| Compound | Space group | Case | Functional | Remark | Result |
|---|---|---|---|---|---|
| polar o-ZrO₂ co-doped on the cation sublattice with Ca (3.12%) and Ta (6.25%) | - | mechanically free, single Zr₂₉Ta₂CaO₆₄ SQS, monodomain, long axis as 1, polarization as 3, sign of P taken from the fluorite reference | PBEsol | not checked against measurements | piezoelectric constant d33 -2.4 pm/V; piezoelectric constant d31 -2.7 pm/V; piezoelectric constant d32 -2.9 pm/V; piezoelectric constant d15 -2.9 pm/V; piezoelectric constant d24 10.0 pm/V; piezoelectric constant d33,f of a clamped film (along c) -4.22 pm/V |
| a-InGaZnO₄ model prepared by cooling at 3 K/ps | - | O atom (bonded to 1 In, 1 Ga and 2 Zn; 2.75 Å from the defect) at an O vacancy holding one H (charge +1; as H on metal; the missing O was bonded to 1 In, 1 Ga and 2 Zn; nearest metals Zn at 1.8 Å, In at 2.2 Å, Zn at 2.3 Å, Zn at 3.0 Å and Ga at 3.1 Å) | r2SCAN | such values missed their lab check; a learned potential made the glass | quadrupole coupling C_Q of ¹⁷O -1.99 MHz; field-gradient asymmetry η 0.73 |
| yttrium aluminum germanide (YAlGe) | Cmcm, No. 63 | structure optimized with r2SCAN, axes chosen so that b > c > a | r2SCAN+SOC | - | ballistic conductance per area (across the (001) plane) 0.329 ×10¹⁵ S/m²; ballistic conductance per area (across the (100) plane) 0.458 ×10¹⁵ S/m²; ballistic conductance per area (across the (010) plane) 0.270 ×10¹⁵ S/m²; ballistic conductance per area (across the (110) plane) 0.438 ×10¹⁵ S/m²; ballistic conductance per area (across the (101) plane) 0.410 ×10¹⁵ S/m²; ballistic conductance per area (across the (011) plane) 0.326 ×10¹⁵ S/m² |
| baddeleyite (zirconium oxide) | - | substitutional osmium on the zirconium site, overall spin moment 3 μB when the defect charge is +1, 2 μB when it is 0 | r2SCAN | the host also self-traps holes; such energies were too low in their lab check | vertical emission energy if radiative (hole capture at charge 0) 1.45 eV; vertical photoionization energy (hole release from charge +1) 2.95 eV |
| phosphosilicate glass with one P to eight Si (modelled as Si32P4O74) | - | reaction P-O + HCl → P-Cl + H-O of one molecule with one P-O bond, at one 1.57 Å bond picked as typical, with the attacked P bonded to 4 O, and the leaving O to 1 P and 1 Si at an angle of 134° to the bond, at the transition state | r2SCAN+rVV10 | the glass is a bond-switching model | Bader charge of the attacked P 3.33 e; Bader charge of the leaving O -1.42 e; Bader charge of the molecule's Cl -0.51 e; Bader charge of the transferred H 0.67 e |
| (Be, Ti)-codoped w-GaN with Be on 12.5% and Ti on 12.5% of cation sites | - | unstressed, disorder represented by a single Ga₃₆Be₆Ti₆N₄₈ quasirandom cell | r2SCAN+rVV10 | this method missed its lab check | optical permittivity perpendicular to c 5.81; optical permittivity along c 6.08 |
| the reaction cyclo[C(CH2CH3)(O)CHCHCHCH]* → cyclo[C(CH2CH3)(O)CHCCHCH]* + H* on Rh(211) | - | - | RPBE//rev-vdW-DF2 | - | activation barrier from the adsorbed reactant 1.19 eV |
| bare Mo(110) | - | C atom (bonded to 3 H and C; one of 3 alike) of intact adsorbed AlEt3, coverage 0.89 per nm² | PBEsol ΔSCF on r2SCAN+rVV10 geometries | its lab check passed, but had no case like this; at best metastable, as a reacted form is lower | core-level C 1s binding energy (from the Fermi level, calibrated to one measured line) 284.55 eV |
| clean Ru(10-10) | - | butanethiol adsorbed, supercell area of 0.92 nm² | transition-state theory on rev-vdW-DF2//r2SCAN+rVV10 | this method missed its lab check on desorption; its electronic state is in doubt; r2SCAN+rVV10's magnetism here may be an artefact | Arrhenius activation energy of molecular desorption (250 °C) 2.03 eV; log10 of the rate constant of molecular desorption in s⁻¹ (150 °C) -5.8; log10 of the rate constant of molecular desorption in s⁻¹ (250 °C) -1.2; log10 of the rate constant of molecular desorption in s⁻¹ (350 °C) 1.9; log10 of the rate constant of molecular desorption in s⁻¹ (450 °C) 4.2 |
| second transition state in the aqueous cleavage of the P-O bond of PO(OH)2-OSi(OH)3 (a cluster model of phosphosilicate glass) by water (helped by H3PO4) | - | 3 further explicit waters, etchant at 1 mol/L, associative path; at this point: P-O breaks and 2 H transfers | ωB97M-V/SMD//B3LYP-D4 | - | P-O Wiberg bond order (bond to the leaving group) 0.29; intrinsic atomic orbital charge on the central P 2.25 e; intrinsic atomic orbital charge on the leaving O -1.03 e |
| gaseous TiCp(OH)3⁻ | - | doublet, anion of: (cyclopentadienyl)trihydroxotitanium | ωB97X-D3(BJ) | - | shortest Ti-C distance (center to ligand) 2.409 Å; longest Ti-C distance (center to ligand) 2.506 Å; shortest Ti-O distance (center to ligand) 1.913 Å; longest Ti-O distance (center to ligand) 1.967 Å; smallest Cp-Ti-O angle 110 degrees; largest Cp-Ti-O angle 122 degrees |
| bare anatase TiO2(101) | - | recoil ejection of O from the surface, one trajectory with 10.32 eV imparted along the outward normal to O lying 0.64 Å below the uppermost atom and held to the surface by 3 O-Ti bonds, 1.16 nm² surface cell at 0 K | r2SCAN molecular dynamics | - | rise of the O (at 4.89 fs) 0.54 Å; rise of the O (at 10.25 fs) 1.07 Å; rise of the O (at 15.62 fs) 1.51 Å; rise of the O (at 23.82 fs) 2.04 Å; rise of the O (at 33.96 fs) 2.57 Å; rise of the O (at 44.33 fs) 3.01 Å |
| Ag on Ti's site in amorphous Ti42Si8N50 | - | mean over sites | RPBE on r2SCAN geometries | not checked against measurements; a learned potential made the glass | substitution energy (against bulk Ag and bulk Ti) 3.53 eV |
| single Li adatom on a free-standing pristine 1T-TiS₂ monolayer | - | transition-state structure for through-plane migration across the sheet | r2SCAN+rVV10 | - | distance from the sheet's mid-plane 0.00 Å; Bader charge of Li 0.85 e; Hirshfeld moment of Li 0.00 μB; net spin moment 1 μB; shortest Li-S distance 2.29 Å; shortest Li-Ti distance 2.38 Å |
| carbon | Fd-3m, No. 227 | hydrogen substitutional, defect charge -1, spin moment 2 μB, off-site H configuration | PBEsol | its small supercell probably lowers the symmetry; from a small supercell, whose images affect the defect strongly | distance from H to C (the nearest C among the neighbors of H and of its starting site) 1.09 Å; stretching force constant between H and C (the nearest C among the neighbors of H and of its starting site) 26.7 eV/Å²; distance from H to C (the 2nd to 3rd nearest C among the neighbors of H and of its starting site) 1.92 Å; stretching force constant between H and C (the 2nd to 3rd nearest C among the neighbors of H and of its starting site) 0.1 eV/Å²; distance from H to C (the 4th nearest C among the neighbors of H and of its starting site) 1.93 Å; stretching force constant between H and C (the 4th nearest C among the neighbors of H and of its starting site) 1.2 eV/Å² |
| hexagonal gallium(III) nitride | - | gallium-on-nitrogen antisite defect, charge +1, spin 3/2, about C3v symmetry, nucleus: Ga with 4 N at 1.96 to 1.97 Å, 3.27 Å from the atom with the most spin | PBEsol on HSE06 geometries | the isotropic part lacks core polarization | isotropic ⁶⁹Ga hyperfine coupling a -8.32 MHz; axial ⁶⁹Ga hyperfine coupling b (A∥ = a + 2b) 0.20 MHz |
| Sc in place of Ga paired with O in place of N at the 180° domain wall on (21-30) in wurtzite GaN | - | an IDB* with a kink every 2½ cells, whose step moves those kinks, charge +1, defect at (0.333, 0.667, 0) and (-0.333, 0.333, 0) of the non-polar parent's cell, one defect per 87 Å² of wall | r2SCAN+rVV10 | not checked against measurements; uncorrected for its images' field, which can attract the wall | highest overall climb for the wall to pass the defect (easier direction) 1.442 eV; highest overall climb for the wall to pass the defect (harder direction) 1.467 eV |
| an antiparallel bilayer of HfS2 on ZrS2 in AbC CbA stacking | - | sites lettered from the bottom, anions in capitals, strained to a common lattice | LDA | not checked against measurements | energy relative to AbC AcB stacking 48.99 meV per unit cell; interlayer spacing between the facing atomic planes 3.337 Å; electrostatic potential step (vacuum above minus below) 51.1 mV |
| amorphous phase of In-Ga-Zn-O with 10:1:1 cation stoichiometry | - | In atom (with a share of the trapped electrons; neighbours O at 2.19, 2.23, 2.27, 2.34 and 2.53 Å; nearest metal In at 2.77 Å; 3.47 Å from the defect) at interstitial H (charge -1; as a hydroxyl; nearest metals In at 2.5 Å, In at 2.6 Å, In at 2.8 Å, In at 2.8 Å and Zn at 3.4 Å) | HSE06 on r2SCAN geometries | such values missed their lab check, which had only other elements; a learned potential made the glass; it may ionize in a larger cell; metals trap two of the electrons, and in HSE06 such forms are almost never as stable as charge +1 | quadrupole coupling C_Q of ¹¹⁵In -185 MHz; field-gradient asymmetry η 0.75 |
| antipolar Pbca phase of HfO₂ with 18.8% Ge substitution on the cation sublattice | - | unstressed, disorder represented by a single Hf₂₆Ge₆O₆₄ quasirandom cell | PBEsol | not checked against measurements | computed band gap (counting any defect levels) 3.09 eV |
| gas-phase reaction GaEt3(AsH3) → GaEt3 + AsH3 | - | - | ωB97M-V//PBE0-D3(BJ) | this method missed its lab check | bond dissociation enthalpy at 298 K 26.3 kJ/mol; Gibbs energy of reaction at 298 K and 1 bar -14 kJ/mol; Gibbs energy of reaction at 500 K and 1 bar -44 kJ/mol; Gibbs energy of reaction at 700 K and 1 bar -73 kJ/mol |
| bare (100) facet of TiN | - | etch step *Ti + *NH2 + HBr(g) → *Ti-Br + NH3(g) (HBr turning NH2 into NH3; once the site has reacted with 2 HBr), cell area 1.16 nm² | rev-vdW-DF2//r2SCAN+rVV10 | not checked against measurements; a barrierless path may exist | activation barrier (from the start of the path) 0.48 eV; transition-state energy (relative to the separated reactants) -0.36 eV; reverse barrier (from the adsorbed products) 1.86 eV; overall barrier (largest rise from any state to a later one, desorption included) 0.92 eV |
| clean Cu(111) | - | reaction Hf(NO3)4 → HfN4O12* (with its ring open) at a full inhibitor layer of acetic acid (bound by AcOH → C2H3O2* + ½ H2; 6.7 per nm²), supercell area 1.48 nm², p_gas = 10 Pa | transition-state theory on rev-vdW-DF2//r2SCAN+rVV10 | not checked against measurements; an unconfirmed saddle; the inhibitors move aside, over an unknown barrier; with estimated vibrations | Arrhenius activation energy of the reaction from the adsorbed state (250 °C) 1.21 eV; log10 of the rate constant of the reaction from the adsorbed state in s⁻¹ (250 °C) 1.4; log10 of the reverse rate constant in s⁻¹ (250 °C) 0.1; log10 of the forward rate per site in s⁻¹, ignoring the reverse reaction (250 °C) -7.8 |
| SiO2 on Si(001) | - | Si dangling bond (backed by three Si, a model of the Pb1 centre) near the interface, 0.6 Å into the Si from interface 2, total charge 0, reaction: Si-H + H′2 → Si-H′ + HH′ | RPBE | one path at one site in one model; the same calculation in HSE06 missed its lab check | forward barrier 2.38 eV; reverse barrier 2.59 eV; reaction energy (final less initial state) -0.21 eV |